{"formula": "monoclinic W3MoSe4Te3S", "sg": "No. 6", "xc": "PBE+D3(BJ)", "ΔEf [eV/atom]": -0.45}
{"formula": "monoclinic Cu3In2AlO6", "sg": "No. 12", "xc": "GGA-PBE", "unit cell dimension a [Å]": 15.00, "b [Å]": 3.169, "cell parameter along the c axis [Å]": 6.803, "calculated density [g/cc]": 5.889, "avg. NN distance rNN [Å]": 1.918, "angle β between the conventional lattice vectors a and c [°]": 108.6}